GGA-PBE gives LaAg2In (Fm-3m) (+0.75% biaxial strain in the (110) plane) a mean density of states in a window of roughly ±0.2 eV centred on EF of 0.412 states/eV per atom, a ⟨vF⟩ of 6.072 10⁵ m/s, an E(ε) − E(0) of 0.695 meV atom⁻¹ and an average in-plane stress (tensile positive) of 0.618 GPa.
PBE+D3(BJ) gives Sb₂AsPF (C2/m, No. 12) (+2% equibiaxial strain in (001)) a mean density of states in a window of roughly ±0.2 eV centred on EF of 0.169 states/eV per atom, an E(ε) − E(0) of 4.210 meV atom⁻¹ and an average in-plane stress (tensile positive) of 1.555 GPa.
GGA-PBEsol predicts that PdNiGeSi (Pm) has a mean density of states in a window of roughly ±0.2 eV centred on EF of 0.258 states/eV per atom.
r²SCAN gives body-centered tetragonal indium metal (P = 1 GPa) a mean density of states in a window of roughly ±0.2 eV centred on EF of 0.414 states/eV per atom and a ⟨vF⟩ of 15.95 10⁵ m/s.
r²SCAN gives WMo₅ (P4/mmm, No. 123) (-2.4% uniaxial strain parallel to [001]) a mean density of states in a window of roughly ±0.2 eV centred on EF of 0.499 states/eV per atom.
LDA gives CoNiGeSi (Pmc2₁, No. 26) a mean density of states in a window of roughly ±0.2 eV centred on EF of 0.367 states/eV per atom.
PW91 predicts that Ag₃Sn (Fm3̄m, No. 225) has a mean density of states in a window of roughly ±0.2 eV centred on EF of 0.230 states/eV per atom and a ⟨vF⟩ of 11.19 10⁵ m/s.
GGA-PBEsol predicts that Sr2RuNbO6 (I4/m) has a mean density of states in a window of roughly ±0.2 eV centred on EF of 0.336 states/eV per atom, a spin polarisation near the Fermi level of -70.91 % and a maximum spin magnetic moment on a single atom of 0.744 μ_B.
GGA-PBE gives B2 TiCo (Pm3̄m, No. 221) (uniaxial [111] strain of -2.25%, laterally clamped) a mean density of states in a window of roughly ±0.2 eV centred on EF of 1.038 states/eV per atom, a ⟨vF⟩ of 3.296 10⁵ m/s, a spin polarisation near the Fermi level of 20.32 % and a maximum spin magnetic moment on a single atom of 0.844 μ_B.
GGA-PBE predicts that BaNiSnTe₄ (I4̄, No. 82) (-0.75% equibiaxial strain in (001)) has a mean density of states in a window of roughly ±0.2 eV centred on EF of 0.429 states/eV per atom, an E(ε) − E(0) of 0.500 meV atom⁻¹ and an average in-plane stress (tensile positive) of -0.284 GPa.
GGA-PBE predicts that TaWSi₂C₄ (P3m1, No. 156) (-1.6% equibiaxial strain in (0001)) has a mean density of states in a window of roughly ±0.2 eV centred on EF of 0.426 states/eV per atom, an E(ε) − E(0) of 8.103 meV atom⁻¹ and an average in-plane stress (tensile positive) of -6.673 GPa.
GGA-PBE predicts that beryllium (P6₃/mmc, No. 194) has a mean density of states in a window of roughly ±0.2 eV centred on EF of 0.068 states/eV per atom and a structural energy difference ΔE relative to the bcc phase of -103.0 meV atom⁻¹.
rVV10 gives Li₂AgIn (Fm3̄m, No. 225) a mean density of states in a window of roughly ±0.2 eV centred on EF of 0.324 states/eV per atom, a ⟨vF⟩ of 10.57 10⁵ m/s, a Hill shear modulus of 17.40 GPa, a polycrystalline Young's modulus (Hill) of 45.24 GPa, a second-order elastic constant C11 of 45.98 GPa and a second-order elastic constant C12 of 33.51 GPa.
SCAN predicts that Zr₂VCN₂ (P3̄m1, No. 164) (lattice fixed to that of Ti₂VCN₂) (remark: doubtful) has a mean density of states in a window of roughly ±0.2 eV centred on EF of 0.321 states/eV per atom.
GGA-PBEsol gives CsI3 (I4/mmm) a mean density of states in a window of roughly ±0.2 eV centred on EF of 1.101 states/eV per atom.
GGA-PBE predicts that rock-salt LaS (Fm-3m) has a mean density of states in a window of roughly ±0.2 eV centred on EF of 0.588 states/eV per atom, a ⟨vF⟩ of 6.770 10⁵ m/s, a Hill shear modulus of 40.54 GPa, a polycrystalline Young's modulus (Hill) of 104.2 GPa, a second-order elastic constant C11 of 193.9 GPa and a second-order elastic constant C12 of 24.54 GPa.
GGA-PBE gives delta′-Ti2N (I41/amd) a mean density of states in a window of roughly ±0.2 eV centred on EF of 0.406 states/eV per atom.
GGA-PBEsol predicts that Co₂GaAl (P4/mmm, No. 123) (+1.6% equibiaxial strain in (100)) has a mean density of states in a window of roughly ±0.2 eV centred on EF of 0.540 states/eV per atom, a ⟨vF⟩ of 2.583 10⁵ m/s, an E(ε) − E(0) of 4.998 meV atom⁻¹ and an average in-plane stress (tensile positive) of 4.257 GPa.
r2SCAN+SOC gives Cd₂Bi (P6₃/mmc, No. 194) (P = 1.5 GPa) (remark: doubtful) a mean density of states in a window of roughly ±0.2 eV centred on EF of 0.480 states/eV per atom.
r²SCAN predicts that RuCoPtNi (Pmm2) has a mean density of states in a window of roughly ±0.2 eV centred on EF of 1.040 states/eV per atom, a ⟨vF⟩ of 3.006 10⁵ m/s, a spin polarisation near the Fermi level of -9.05 % and a maximum spin magnetic moment on a single atom of 1.771 μ_B.
GGA-PBEsol gives Sn2CSi (Pmm2) a mean density of states in a window of roughly ±0.2 eV centred on EF of 0.323 states/eV per atom and a ⟨vF⟩ of 7.290 10⁵ m/s.
GGA-PBE predicts that LaCo₂GeSi (I4mm, No. 107) (-0.75% equibiaxial strain in (110)) has a mean density of states in a window of roughly ±0.2 eV centred on EF of 0.848 states/eV per atom, an E(ε) − E(0) of 1.379 meV atom⁻¹ and an average in-plane stress (tensile positive) of -1.635 GPa.
GGA-PBE predicts that Hf₅CN₄ (R3̄m, No. 166) has a mean density of states in a window of roughly ±0.2 eV centred on EF of 0.296 states/eV per atom.
WC gives IrPtAl₂ (P4/mmm, No. 123) a mean density of states in a window of roughly ±0.2 eV centred on EF of 0.241 states/eV per atom and a ⟨vF⟩ of 8.304 10⁵ m/s.
TPSS predicts that Cs₂PdAgF₆ (Fm3̄m, No. 225) has a mean density of states in a window of roughly ±0.2 eV centred on EF of 0.422 states/eV per atom.
LAK predicts that Al₄N₃Sb (P3m1, No. 156) (P = 2 GPa) has a mean density of states in a window of roughly ±0.2 eV centred on EF of 0.126 states/eV per atom.
optB88-vdW predicts that A15 Zr₃Au (Pm3̄n, No. 223) (+2% equibiaxial strain in (110)) has a mean density of states in a window of roughly ±0.2 eV centred on EF of 1.137 states/eV per atom.
GGA-PBE gives cobalt monoboride (Pnma, No. 62) (P = 20 GPa) (remark: doubtful) a mean density of states in a window of roughly ±0.2 eV centred on EF of 0.155 states/eV per atom.
GGA-PBEsol predicts that rock-salt indium(II) selenide (Fm3̄m, No. 225) has a mean density of states in a window of roughly ±0.2 eV centred on EF of 0.479 states/eV per atom, a ⟨vF⟩ of 8.808 10⁵ m/s, a Hill shear modulus of 15.35 GPa, a polycrystalline Young's modulus (Hill) of 42.43 GPa, a second-order elastic constant C11 of 86.10 GPa and a second-order elastic constant C12 of 46.99 GPa.
GGA-PBEsol predicts that La₂PbHfO₆ (P4/mmm, No. 123) (remark: doubtful) has a mean density of states in a window of roughly ±0.2 eV centred on EF of 0.616 states/eV per atom.
LDA gives CuGaO2 (Cmc21) (at 7.5 GPa) (remark: doubtful) a mean density of states in a window of roughly ±0.2 eV centred on EF of 0.119 states/eV per atom.
WC gives Cd₄CI₄ (I4/mmm, No. 139) (remark: doubtful) a mean density of states in a window of roughly ±0.2 eV centred on EF of 0.138 states/eV per atom.